Calculated properties

1. Cu2GeSeS2 (Cc): hybrid DFT (HSE06) average volume per atom 20 A^3/atom